DFT-LDA gives Bi2Sb2S3Te3 (space group R3m) an isotropic shear modulus μ (Hill approximation) of 26.36 GPa, an E_VRH of 65.94 GPa and a Hill-averaged Poisson ratio of 0.251.

PET-OMat-S (machine-learned potential) predicts that TaSi4C5 (space group P3m1) has an isotropic shear modulus μ (Hill approximation) of 126.1 GPa, an E_VRH of 313.0 GPa, an elastic stiffness constant C11 of 418.7 GPa, an elastic stiffness constant C12 of 97.76 GPa, an elastic stiffness constant C13 of 78.24 GPa and an elastic stiffness constant C33 of 466.7 GPa.

SevenNet-l3i5 (machine-learned potential) gives Al3BSb2As2 (space group Pmm2) an isotropic shear modulus μ (Hill approximation) of 25.18 GPa, an E_VRH of 66.43 GPa, a Hill-averaged Poisson ratio of 0.319, a Vickers hardness (empirical model) of 3.803 GPa, a speed of sound (longitudinal, polycrystalline) of 4.774 km s⁻¹ and a transverse wave speed c_T in a polycrystalline solid of 2.462 km s⁻¹.

PET-OMat-S+D3(BJ) (machine-learned potential) predicts that Hf3Si3As8 (space group C2) has an isotropic shear modulus μ (Hill approximation) of 29.56 GPa, an E_VRH of 77.33 GPa, a Hill-averaged Poisson ratio of 0.308, a speed of sound (longitudinal, polycrystalline) of 3.997 km s⁻¹, a transverse wave speed c_T in a polycrystalline solid of 2.105 km s⁻¹ and a Debye temperature derived from elastic moduli of 251.3 K.